We ran EAM (force field) on Co₂MoTi₃ (Fmm2) (remark: doubtful: it relaxed to a cell whose proportions differ from the given one's by over 8%) and found that its volume is 15.2 Å³/atom.

When neutral V_Te (next to 1 Sn and 2 Zr) in a sheet of SnTe₄Zr (36-atom cell, from the pure elements) is calculated with DFT-PBEsol (remark: doubtful: it includes the strain energy of another functional's geometry), the formation energy is 0.63 eV.

When the (001) surface of Al₂Ga₂GeO₈ (C2/m) (22.9 Å film) is calculated with DFT-r2SCAN, the electron affinity is 4.80 eV.

When the (10-10) surface of CaMgS2 (R-3m) (5.6 Å film) is calculated with DFT (LDA), the electron affinity is 2.42 eV.

When the (112̄0) surface of CdSeTeZn (P3m1) (8.6 Å film) is calculated with HSE06@PBE, the calculated smallest direct gap is 2.497 eV.

We ran DFT-r2SCAN on the (010) surface of Na2LiRh3O6 (C2/m) (14.1 Å film) and found that its surface energy is 2.02 J/m2.

We ran PBE+D3(BJ) on neutral In_Se in In₄S₂SeTe (P3m1) (32-atom cell) (remark: doubtful) and found that its net spin moment of the cell is 0.335 μB and its largest spin moment on one atom is 0.044 μB.

When tantalum diarsenide (C2/m) is calculated with DFT-HSE06 (remark: doubtful: so small a gap may close between the k-points), the calculated band gap is 0.09 eV.

We ran DFT (LDA) on In2GaAs3 (P3m1) (remark: doubtful: it includes the strain energy of another functional's geometry) and found that its formation energy is -0.21 eV/atom.

We ran PBE+D3(BJ) on the (110) surface of thortveitite-type magnesium pyroarsenate (C2/m) (15.5 Å film) (remark: doubtful: the cells may differ in a second way, such as a distortion that only some of them made, so their differences needn't come from the stated change) and found that its ionization potential is 7.61 eV.

We ran DFT-PBEsol on Ni_Ir in A15 IrV₃ (25% Ni) and found that its density of states within about 0.4 eV of the Fermi level is 0.925 states/eV per atom.

We ran SevenNet-l3i5 (machine-learned potential) on Co₂Fe₃Ni (P3̄m1) and found that its lowest optical phonon at the zone centre (negative if imaginary) is -102.9 cm⁻¹.

We ran PET-OMAD-S (machine-learned potential) on In₃P₂Sb (P3m1) and found that its volume is 28.2 Å³/atom.

We ran DFT-PBE on manganese arsenide (Pnma) and found that its density of states within about 0.2 eV of the Fermi level is 0.553 states/eV per atom, its spin polarisation near the Fermi level is -28.20 % and its largest spin moment on one atom is 1.847 μB. Experimentally, MnAs (NiAs type, P63/mmc) has an ordered moment of 3.4 μB (for Mn).

We ran DFT-PBE on the (001) surface of Sr2HfZrO6 (P21/c) (8.8 Å film) and found that its ionization potential is 5.73 eV.

We ran r2SCAN+D3(BJ) on neutral V_S (next to 2 Mo and 1 Nb) in a sheet of MoNbReS₆ (27-atom cell) and found that its ionization potential is 5.85 eV.

We ran optB88-vdW on neutral V_Li in LiMg₂Pt (Fm3̄m) (32-atom cell, from the pure elements) (remark: doubtful: it includes the strain energy of another functional's geometry) and found that its formation energy is 0.26 eV.

We ran DFT-PBE on Zn substituting for Ga in Ga2Al3 (C2/m) (1 in 12) and found that its lattice constant a is 9.418 Å, its lattice constant b is 2.916 Å, its lattice constant c is 7.188 Å, its mean distance from the doped site to its 12 nearest neighbours is 2.880 Å and its change in volume per atom is -0.739 %.

We ran PBEsol0 on Al4Sb2AsP (P-42m) and found that its calculated band gap is 1.91 eV.

When a sheet of CdCl2 (R-3m) (2 layers) is calculated with DFT (LDA), the ionization potential is 8.11 eV.

When the (110) surface of C₂Hf₃N (I4/mmm) (4.6 Å film) is calculated with DFT-PBEsol (remark: doubtful), the work function is 2.79 eV.

We ran DFT-PBEsol on the (010) surface of AsCo₂Sb (Cm) (11.0 Å film) and found that its surface energy is 1.37 J/m2.

We ran DFT-PBE on a neutral Rh interstitial in Al2Rh (P4/mmm) (24-atom cell) and found that its density of states within about 0.4 eV of the Fermi level is 0.353 states/eV per atom.

When As_S (site 5 of 7) in Mo₂S₇TeW₂ (P3m1) (1 in 21) is calculated with DFT-r2SCAN (remark: doubtful: it includes the strain energy of another functional's geometry), the substitution energy is 2.02 eV.